First-principles data

- gas-phase dissociation AlMe2(NC4H8) → AlMe(NC4H8) + CH3, ligand: pyrrolidino: r2SCAN-D4//ωB97X-D3(BJ) (remark: not checked against measurements) D_0 3.28 eV
- [Y(C6H5O2)(H2O)6]2+ (solvent: water), dodecahedral, singlet, ligand bound by 1 phenolic O and 1 phenolic OH, protonated at coordinated phenolic O; ligand, in any protonation state: catecholate: ωB97M-V/SMD//B3LYP-D4 with no outer waters HOMO energy level (E_HOMO) -7.960 eV, LUMO level (possibly a diffuse orbital) 0.350 eV, solvation energy from a continuum solvent model -914.0 kJ/mol, total dipole moment (COM origin) 15.99 D
- amorphous Ga-Zn-O with Ga:Zn = 1:5, O atom (bonded to 1 Ga and 3 Zn; 4.00 Å from the defect) at interstitial H (charge -1; as H on metal; nearest metals Zn at 1.7 Å, Zn at 1.7 Å, Zn at 2.2 Å, Zn at 2.8 Å and Zn at 3.4 Å): r2SCAN (remark: not checked against measurements; a learned potential made the glass; usually not the lowest form at this charge; without the cell's charged background, about 0.2 eV higher per unit of positive charge; with the core hole its sign may differ) initial-state O 1s binding energy relative to the average for oxygen in the defect-free film 0.37 eV, O 1s BE shift (initial state only, same atom, defective minus pristine) 0.03 eV
- otherwise uncovered (11-20) surface of InN, reaction NH2* → NH* + H* (decomposition of an adsorbed fragment; the group's H moves to a surface N atom that is three or more bonds from its site, and its N atom bonds to a surface In atom that is two bonds from its site) at two bonded surface atoms (In-NH2 and N-H), lateral cell area of 1.40 nm²: HSE06-D3(BJ)//r2SCAN+rVV10 (remark: not checked against measurements; its electronic state is in doubt) reaction energy for forming the product at the most favorable site found 0.88 eV
- substitutional hafnium on an ruthenium site in a-Ru50Ti50, average over sites: r2SCAN (remark: not checked against measurements; a learned potential made the glass) substitution energy relative to bulk Hf and bulk Ru 0.63 eV
- gaseous PH2(hmds), name: (bis(trimethylsilyl)amino)phosphine: binary-encounter-Bethe (BEB) theory on G0W0 levels//ωB97X-D3(BJ) (remark: not checked against measurements) σ_ion (total, electron impact, 70 eV) 32.9 Å², σ_ion (total, electron impact, 100 eV) 31.4 Å², σ_ion (total, electron impact, 200 eV) 24.1 Å², σ_ion (total, electron impact, 500 eV) 13.8 Å², σ_ion (total, electron impact, 1000 eV) 8.26 Å²
- surface reaction Rh(CH2CHCH2)3_ads → Rh(CH2CHCH2)2(CH2CHCH)_ads + H_ads on Rh(111) with 5.1 × 10¹⁴ cm⁻² of preadsorbed O, lateral cell area: 1.57 nm²: optB88-vdW//rev-vdW-DF2 (remark: the same calculation in rev-vdW-DF2 missed its lab check on clean surfaces' barriers; an adsorbed state may be short-lived) E_TS − E_IS, with the adsorbed reactant as initial state 0.88 eV
- CH3CH2CH2C(ads) → CH3CH2CHC(ads) + H(ads) on Al/Cu-terminated η2-CuAl(001) in the b < c < a axis setting: r2SCAN+rVV10//rev-vdW-DF2 (remark: the same calculation in rev-vdW-DF2 missed its lab check) E_TS − E_IS, with the adsorbed reactant as initial state 1.14 eV
- amorphous In-Ga-Zn-O (In:Ga:Zn = 5:1:3), O atom (bonded to 2 In and 2 Zn; 3.28 Å from the defect) at an O vacancy (charge +2; the missing O was bonded to 2 In and 1 Ga; nearest metals In at 1.4 Å, In at 2.5 Å, Zn at 2.9 Å, Ga at 3.0 Å and Zn at 3.3 Å): r2SCAN (remark: not checked against measurements; a learned potential made the glass; includes a lasting rearrangement of the glass; without the cell's charged background, about 0.2 eV higher per unit of positive charge; with the core hole its sign may differ) initial-state O 1s binding energy relative to the average for oxygen in the defect-free film -0.06 eV, O 1s BE shift (initial state only, same atom, defective minus pristine) -0.23 eV
- added Sn atom in a-In2O3, charge: +4, configurational average over supercells: r2SCAN+rVV10 on r2SCAN geometries (remark: not checked against measurements; a learned potential made the glass; a lower path may be missing) E_m for migration 10 Å away from the lowest-energy site 3.57 eV
- AlN, S(N)-Ca(Al) pair, charge +1, spin 1/2, about Cs symmetry, nucleus: Al with 4 N at 1.85 to 1.97 Å, 1.97 Å from the atom with the most spin: HSE06 ²⁷Al C_Q 11.0 MHz, quadrupolar asymmetry parameter η_Q 0.64, spin density integrated over the atom's Voronoi cell -0.002 electrons, atomic s spin population ρ_s (PAW sphere) -0.002 electrons, PAW-sphere p spin population of the atom -0.005 electrons, atomic d spin population ρ_d (PAW sphere) 0.003 electrons
- GaAs, Ga(As)-B(Ga) pair, charge -1, spin 1/2, about Cs symmetry, nucleus: Ga with 4 As at 2.46 to 2.47 Å, 6.21 Å from the atom with the most spin, mean of 2 alike: DD-PBE0 on HSE06 geometries spin density integrated over the atom's Voronoi cell 0.023 electrons
- hydrogen interstitial defect in a-Sn-Zn-O, Sn/Zn = 1/2, 154-atom cell, configuration 5: DD-PBE0 + transition-state theory with r2SCAN prefactors (remark: a learned potential made the glass; the activation energy is too high, to judge by measurements on In-Ga-Zn oxides) log10 of the defect diffusion coefficient in cm²/s at 100 °C, with the Fermi level at the CBM and trapping at charge -1 -23.7, log10 of the defect diffusion coefficient in cm²/s at 200 °C, with the Fermi level at the CBM and trapping at charge -1 -18.9, log10 of the defect diffusion coefficient in cm²/s at 300 °C, with the Fermi level at the CBM and trapping at charge -1 -15.8, log10 of the defect diffusion coefficient in cm²/s at 400 °C, with the Fermi level at the CBM and trapping at charge -1 -13.5
- SiH3Cl* → SiH2Cl* + H* on TaSi2(10-12), Si-terminated, 3.9 N(CH3)2 nm⁻² precoverage, lateral cell area: 1.53 nm²: RPBE//rev-vdW-DF2 (remark: the saddle has no imaginary mode on a rigid slab; the layer rearranges into a higher form than its reference, and a lower one may exist; any barrier to entering the layer is left out) transition-state level on the energy profile, with the gas-phase reactant as zero 0.83 eV
- a Ge dangling bond (backed by three O) near the interface of GeO2 on Ge(111), 5.9 Å into the amorphous GeO2 from interface 2, Fermi level at the VBM of Ge, against H2 molecules: r2SCAN (remark: one site in one model; its depth differs with its charge; not checked against measurements) E_f from the H-passivated site, q = +1 1.15 eV
- reaction Ru(Me-amd)2(CO)2* + H* → Ru(Me-amd)(CO)2* + HMe-amd* on Ru(0001) precovered with 10.1 H per nm², 1.59 nm² cell, HMe-amd: N,N'-dimethylacetamidine, Me-amd: N,N'-dimethylacetamidinate: harmonic transition-state theory on r2SCAN+rVV10//rev-vdW-DF2 (remark: the same calculation in rev-vdW-DF2 missed its lab check on clean surfaces' barriers; the search may have missed a lower arrangement of the layer; the barrier may be too low, as DFT didn't follow the whole path; may be too fast, as any rise to the separated fragments isn't counted) log10 of the forward rate constant in site⁻¹ s⁻¹ at 200 °C and unit coverages -0.9, log10 of the forward rate constant in site⁻¹ s⁻¹ at 300 °C and unit coverages 2.0, log10 of the forward rate constant in site⁻¹ s⁻¹ at 400 °C and unit coverages 4.0
- Ti(OMe)4 adsorbed on bare monoclinic HfO2(-111), molecular adsorbate, areal density 0.76 nm⁻²: r2SCAN+rVV10 shortest bond length between an O atom of the adsorbate and an Hf atom of the surface 2.15 Å, shortest bond length between an Ti atom of the adsorbate and an O atom of the surface 1.91 Å, largest Δr(Ti–O) upon adsorption 0.286 Å, largest Δr(C–O) upon adsorption 0.024 Å
- clean (110) facet of NiAl, ordered monolayer of the thiol C8H18S (R-SH → RS* + ½ H2, R = octyl), 3.46 molecules/nm², 2 per cell: BEEF-vdW on rev-vdW-DF2 geometries (remark: this kind of calculation missed its lab check; such changes were mostly too negative) ΔWF upon coating -0.99 eV
- Si, Se(Si)-Au(Si) pair, charge +1, spin 1, about C3v symmetry, nucleus: Si with 4 Si at 2.35 to 2.36 Å, 5.92 Å from the atom with the most spin, mean of 6 alike: HSE06 (remark: the ground state is unsure) spin density integrated over the atom's Voronoi cell 0.034 electrons, atomic s spin population ρ_s (PAW sphere) 0.003 electrons, PAW-sphere p spin population of the atom 0.014 electrons, atomic d spin population ρ_d (PAW sphere) 0.001 electrons
- MgZnO2 (Pmc21) with Ta on 6.25% of the Zn sites (1.3×10²¹ cm⁻³), ordered alloy, periodic array of neutral dopants, at the undoped r2SCAN lattice, site symmetry m, no spin-orbit coupling: HSE06 on r2SCAN geometries (remark: not checked against measurements; another form is close in energy, and other methods may prefer it; its carriers are neither clearly free nor bound) computed centre of gravity of the impurity band in the band gap above the top of the valence band 3.09 eV, computed onset of the in-gap impurity band (VBM set to zero) 2.78 eV, computed upper edge of the in-gap impurity band relative to the VBM 3.15 eV, fractional occupation of the impurity band in the band gap 100 %, Ta contribution to the impurity band in the band gap 4 %, percentage of the dopant-induced band in the gap residing on the atoms next to tantalum 2 %
- amorphous In-Ga oxide (In:Ga = 1:2), Ga atom (bonded to 5 O; 3.76 Å from the defect) at an O vacancy holding one H (charge +1; as H on metal; the missing O was bonded to 3 In and 1 Ga; nearest metals Ga at 1.9 Å, In at 2.1 Å, In at 2.3 Å, In at 2.7 Å and In at 3.6 Å): LAK on r2SCAN geometries (remark: such values missed their lab check; a learned potential made the glass) ⁷¹Ga quadrupole coupling constant (C_Q) 19.4 MHz
- NH3-assisted aqueous H2O2 oxidation of Si-H in the Si(SiH3)2(OH)-H model cluster of silicon, 1 mol dm⁻³ preassociated etchant, 3 further water molecules treated explicitly, oxidation in more than one elementary step: PBE0-D3(BJ)/SMD//B3LYP-D4 (remark: this method missed its lab check; the change with temperature is unreliable) log10 of the per-bond transition state theory rate in s⁻¹ at 80 °C with 1 M preformed etchant complex -0.7
- RuTi (space group Pm-3m, no. 221), Sc(Ru) center: optB86b-vdW on r2SCAN geometries (remark: not checked against measurements; may not be converged with the cell's size) Sc impurity formation energy, referenced to bulk Sc and bulk Ru 2.48 eV
- O vacancy with 2 N in place of 2 O beside it near the interface of amorphous Al2O3 on β-Ga2O3(-201), 1.1 angstroms inside the Al2O3 (amorphous) from interface 1: HSE06 (remark: one site in one model; shallow levels aren't counted; involves a charge at which two N have bonded as N2 or its anion; the defect moves or rebonds away from this site; includes a wider rearrangement of the stack; a more oxidized form may be more stable) stable defect charge with Fermi energy at the valence band top of β-Ga2O3 4 e, favored defect charge state with the Fermi level at E_C of β-Ga2O3 0.00 e
- the reaction SiH2F* → SiH2* + F* on Ni/Si-terminated NiSi(010) (axes b < a < c): rev-vdW-DF2 (remark: this method missed its lab check; a bond is so stretched that an adsorbate may be little more than its pieces) E_TS − E_IS, with the adsorbed reactant as initial state 0.29 eV
- polar o-phase (Pca21) Hf0.5Zr0.5O2 (111) film with 10 layers of metal ions and vacuum on both sides, c as the polar axis, Hf layers alternating with Zr layers, 45 Å² surface cell with 4 H2O added to each side and 1 H⁺ removed from the positive side and placed on the negative side: PBEsol on r2SCAN+rVV10 geometries (remark: not checked against measurements; some molecules are loosely bound and turn easily; sensitive to the arrangement of H) vacuum-level shift on going from the negatively to the positively polarised face 0.77 eV
- amorphous In-Ga-Zn-O (In:Ga:Zn = 4:1:1), O atom (bonded to 3 In; 1.89 Å from the defect) at interstitial H (charge +1; as a hydroxyl; nearest metals In at 2.5 Å, Zn at 2.5 Å, In at 2.6 Å, In at 2.8 Å and In at 3.0 Å): LAK on r2SCAN geometries (remark: such values missed their lab check; a learned potential made the glass) electric quadrupole coupling constant C_Q of the O-17 nucleus 2.87 MHz
- amorphous InGaZnO4, In atom (bonded to 5 O and 1 H; to 5 O without the defect; 2.17 Å from the defect) at interstitial H (charge -1; as H on metal; nearest metals In at 1.8 Å, In at 2.2 Å, Zn at 2.4 Å, Ga at 3.1 Å and Ga at 3.3 Å): r2SCAN (remark: such values missed their lab check, which had only other elements; a learned potential made the glass; usually not the lowest form at this charge; includes a lasting rearrangement of the glass) ¹¹⁵In NQCC (C_Q) 218 MHz, η_Q 0.35
- the gas-phase dissociative electron attachment e⁻ + Zr(OEt)2 → Zr(OEt)⁻ + OEt: CCSD(T)//ωB97X-D3(BJ) (remark: not checked against measurements; a ground state's spin is unsure; a structure keeps a stray imaginary mode) thermochemical threshold at 0 K 4.61 eV
- gaseous NbCl5(AsH3), name: (arsine)pentachloroniobium: G0W0@ωB97X-D3(BJ)//ωB97X-D3(BJ) (remark: not checked against measurements) binding energy of occupied level 1, counted from the highest, with levels of like energy grouped 10.5 eV, binding energy of occupied level 2, counted from the highest, with levels of like energy grouped 10.7 eV, binding energy of occupied level 3, counted from the highest, with levels of like energy grouped 11.4 eV, binding energy of occupied level 4, counted from the highest, with levels of like energy grouped 12.7 eV, binding energy of occupied level 5, counted from the highest, with levels of like energy grouped 13.1 eV, binding energy of occupied level 6, counted from the highest, with levels of like energy grouped 13.6 eV
- diamond (C), La(C) center, charge-neutral, 1 unpaired spin: PBEsol (partly with r2SCAN force constants) + T-matrix (remark: not checked against measurements; leaves out scattering by the defect's spin or reorientation; rough, as its electronic state depends on the k-points; the force constants are rough; sensitive to a small gap between the defect's levels) lowest-lying phonon scattering resonance frequency, phase-shift derived, sharp or broad 4.3 THz
- lone manganese adatom on a hexagonal BN monolayer: r2SCAN+rVV10 shortest distance to an N atom at the transition state of the lowest-barrier hop 3.46 Å, vertical distance above the clean surface's outermost atom at the saddle of the minimum-barrier hop 3.35 Å, q_Bader at the saddle point of the easiest hop 0.05 e, magnitude of the adatom's Hirshfeld spin moment at the transition state of the lowest-barrier hop 5.01 μB